- BeAl2SiP4 (I-4): AFQMC on cohesion (with the RPA's size correction) atomisation energy per atom calculated with AFQMC 4.28 eV/atom, correlation share of E_coh 39 %